Computed values

HSEsol predicts that hexagonal MgCdAsCl (space group P-6m2, No. 187) has a computed energy gap of 0.49 eV.
PBE predicts that cubic MgYAuPb (space group F-43m, No. 216) ((001) in-plane biaxial strain of +1%) has a computed energy gap of 0.00 eV.
PBEsol predicts that orthorhombic Ti3MoAl8 (space group Amm2, No. 38) (ε_[100] = -1.5%, uniaxial) has a computed energy gap of 0.00 eV.
vdW-DF-cx gives monoclinic InS (indium monosulfide) (space group C2/m, No. 12) (lattice parameters set to InSe values) a computed energy gap of 0.76 eV. As measured, unstrained InS (β, orthorhombic, Pnnm) has a band gap of 2.07 eV (indirect).
LDA gives cubic Pt3Au (space group Pm-3m, No. 221) (lattice parameters set to Ni3Au values) a computed energy gap of 0.00 eV.
PBEsol+D3 predicts that monoclinic ordered Cd0.25Zn0.75S0.75Se0.25 (space group Pm, No. 6) has a computed energy gap of 1.50 eV.
rev-vdW-DF2 predicts that trigonal Ge2SbGaTe5 (space group P3m1, No. 156) (ε_[0001] = -1.2%, uniaxial) has a computed energy gap of 0.00 eV.
r²SCAN+rVV10 predicts that tetragonal GeZnSe2 (space group P4mm, No. 99) (under 6 GPa) has a computed energy gap of 0.00 eV.